trigonal In<sub>2</sub>Al<sub>4</sub>P<sub>5</sub>Sb (P3m1), neutral V<sub>Al</sub> center (site 4 of 4), 36 atoms per supercell by r2SCAN+D4 (remark: doubtful: the moment doesn't fit the electron count, so bands are partly filled on this k-mesh) -> net spin moment of the cell 2.111 μB, largest spin moment on one atom 0.310 μB
trigonal HfPd<sub>2</sub>P<sub>2</sub> (P-3m1), neutral V<sub>Pd</sub> center, pure-element reservoirs, 30-atom supercell by r2SCAN -> formation energy 1.07 eV
monoclinic KH<sub>3</sub>Cu<sub>2</sub>P<sub>2</sub>O<sub>8</sub>F<sub>2</sub> (C2/m), neutral V<sub>H</sub> center (2-fold site), pure-element reservoirs, 36-atom supercell by r2SCAN -> formation energy 2.38 eV
AlB2-type titanium diboride by HSE06 -> density of states within about 0.4 eV of the Fermi level 0.105 states/eV per atom
monoclinic PdNb<sub>2</sub>Te<sub>4</sub>Se<sub>2</sub> (Cm) by r2SCAN-L -> density of states within about 0.4 eV of the Fermi level 0.275 states/eV per atom
trigonal Cs<sub>3</sub>ClBr<sub>2</sub> (P-3m1) by r2SCAN -> theoretical widest gap near the Fermi level 4.997 eV, theoretical gap between filled and empty levels 4.997 eV
orthorhombic Ba<sub>2</sub>Ga<sub>7</sub>Sn (C222), Ge<sub>Ga</sub> center (site 3 of 5), 1/21 substitution by MACE-MPA-0 (machine-learned potential) -> substitution energy 0.25 eV
rhombohedral Na<sub>2</sub>PtI<sub>6</sub> (R-3) by PET-OMat-S+D3(BJ) (machine-learned potential) -> volume 33.4 Å³ per atom
monoclinic GaAlBAs<sub>3</sub> (Cm), neutral V<sub>As</sub> center (site 2 of 3), 36 atoms per supercell by PBEsol (remark: doubtful: the moment doesn't fit the electron count, so bands are partly filled on this k-mesh) -> net spin moment of the cell 0.663 μB, largest spin moment on one atom 0.103 μB
tetragonal HfPd<sub>14</sub>Al (P4/mmm), neutral C<sub>i</sub> center, 32 atoms per supercell by HSE06 -> density of states within about 0.4 eV of the Fermi level 0.533 states/eV per atom
YInSn (P3m1), (11-20) surface, 4.6 Å film by PBEsol -> density of states within about 0.2 eV of the Fermi level 0.771 states/eV per atom
GeSi2 (P-4m2), neutral Si vacancy (site 2 of 5), 48-atom cell, Si-rich by PBEsol -> formation energy 2.78 eV
rhombohedral Nb<sub>2</sub>Mo<sub>3</sub> (R-3m), neutral V<sub>Mo</sub> center (next to 4 Mo and 4 Nb), 35-site supercell, μ_Nb at the Nb-rich limit by MACE-MPA-0 (machine-learned potential) -> formation energy 3.19 eV
double perovskite Ca<sub>2</sub>FeSbO<sub>6</sub>, neutral Fe<sub>Ca</sub> center, 40 atoms per supercell by PBEsol (remark: not the ground state) -> net spin moment of the cell 24 μB, largest spin moment on one atom 3.837 μB
trigonal Mg<sub>3</sub>Y<sub>3</sub>PdAuCu (P3), neutral Y<sub>Mg</sub> center, 27 atoms per supercell by r2SCAN+SOC -> density of states within about 0.4 eV of the Fermi level 0.724 states/eV per atom
orthorhombic V<sub>2</sub>Ni<sub>3</sub>(001) surface (Cmcm), film thickness 8.2 Å by v2-sregTM -> density of states within about 0.2 eV of the Fermi level 1.095 states/eV per atom, spin polarisation near the Fermi level 10.30 %, largest spin moment on one atom 0.718 μB
monoclinic CsSc<sub>3</sub>Cu<sub>2</sub>Te<sub>6</sub> (C2/m), neutral Sc<sub>Te</sub> center (next to 3 Cu and 2 Sc), 36 atoms per supercell by r2SCAN+rVV10 (remark: doubtful: the moment doesn't fit the electron count, so bands are partly filled on this k-mesh) -> net spin moment of the cell 2.467 μB, largest spin moment on one atom 0.807 μB
cubic Fr<sub>2</sub>AgF<sub>6</sub> (Fm-3m), neutral V<sub>Fr</sub> center, pure-element reservoirs, 36-atom supercell by PET-MAD-S 1.6 (machine-learned potential) -> formation energy 7.43 eV
hexagonal Tb<sub>2</sub>NiAs<sub>2</sub> (P6<sub>3</sub>/mmc), P<sub>As</sub> center (3-fold site), 1/12 substitution by PBEsol -> substitution energy -0.49 eV
rhombohedral Ag<sub>3</sub>CuF<sub>8</sub> (R-3m), neutral Ag<sub>i</sub> center, 24 atoms per supercell by PBE0 (remark: doubtful: a hybrid seldom loses a moment, so this one has probably kept a false state from its start) -> theoretical widest gap near the Fermi level 1.972 eV, theoretical gap between filled and empty levels 0.000 eV, net spin moment of the cell 0.000 μB, largest spin moment on one atom 1.144 μB
tetragonal YbPd<sub>2</sub>Pt (P4/mmm) by PBEsol -> bulk modulus 157 GPa
HfZr3N2 (Amm2), O substituting for N (next to 1 Hf and 5 Zr), 1 in 8 by PBEsol -> substitution energy -1.56 eV
CoAg2Al2 (Fmmm) by PBEsol -> density of states within about 0.4 eV of the Fermi level 0.790 states/eV per atom, spin polarisation near the Fermi level -54.32 %, largest spin moment on one atom 1.719 μB
orthorhombic YSc<sub>4</sub>Hf (Amm2) by SCAN+rVV10 (remark: doubtful: it includes the strain energy of another functional's geometry) -> formation energy 0.05 eV per atom
tetragonal Hf<sub>5</sub>RuZn<sub>4</sub> (P4/mmm), Nb<sub>Hf</sub> center (site 1 of 3), 1/20 substitution by SG4 (remark: doubtful) -> substitution energy 0.59 eV
cubic ZrCd<sub>3</sub>(111) surface (Pm-3m), film thickness 15.0 Å by r2SCAN -> work function 3.89 eV
Mn2Ga2Sn, (0001) film, about 15 Å thick (on the ordered crystal's own axes) by r2SCAN -> net magnetic moment 1.29 μB per atom
tetragonal CsPb<sub>2</sub>F<sub>5</sub> (I4/mmm) by r2SCAN -> lattice constant a 4.731 Å, lattice constant c 13.85 Å
rhombohedral Fe<sub>3</sub>Ga<sub>2</sub>(11-20) surface (R-3m), film thickness 4.0 Å by PBEsol+SOC -> net magnetic moment 1.44 μB per atom
Ga7N2P5 (I-4m2), Cd substituting for Ga (site 4 of 4), 14.3% Cd by LDA (remark: doubtful) -> net spin moment of the cell 0.158 μB, largest spin moment on one atom 0.057 μB
tetragonal Cs<sub>2</sub>NiBr<sub>5</sub>(100) surface (I4mm), film thickness 18.8 Å by r2SCAN -> mean distance to the nearest neighbour 2.720 Å, distance between the film's outermost nuclei 18.51 Å, shortest distance between two atoms 2.362 Å
HfPtPd<sub>2</sub>, thin (100)-oriented layer, ~10 Å slab cut parallel to {110} of the tetragonal parent structure, with Cu occupying the outermost Pd sites by HISS (remark: doubtful: this k-mesh is coarse for a metal) -> work function 4.09 eV